First-principles data

According to r2SCAN with HSE06 band edges, I on Se's site in BiRhSe (P213) (in the growth that favours it most) (remark: further charges may be stable) has a formation energy E_f of the defect with charge +1 for a Fermi level at the top of the valence band of 0.75 eV and a formation energy E_f of the defect with charge 0 for a Fermi level at the top of the valence band of 1.43 eV. At the r2SCAN with HSE06 band edges level, Si_Al in Al1 Lu3 O6 (Cmc21, orthorhombic) (in the growth that favours it most) (remark: further charges may be stable) shows a formation energy E_f of the defect with charge +1 for a Fermi level at the top of the valence band of -3.79 eV. At the r2SCAN with HSE06 band edges level, Li on Zn's site in CdZnO2 (Pna21) (in the growth that favours it most) (remark: further charges may be stable) shows a formation energy E_f of the defect with charge +1 for a Fermi level at the top of the valence band of 1.73 eV and a formation energy E_f of the defect with charge -1 for a Fermi level at the top of the valence band of 2.13 eV. At the r2SCAN with HSE06 band edges level, Cl on O's site in CaSe2O5 (Pbca) (site 8c at 0.1 0.52 0.18, in the growth that favours it most) shows a formation energy E_f of the defect with charge +1 for a Fermi level at the top of the valence band of -0.25 eV, a formation energy E_f of the defect with charge 0 for a Fermi level at the top of the valence band of 2.12 eV and a formation energy E_f of the defect with charge -1 for a Fermi level at the top of the valence band of 5.07 eV.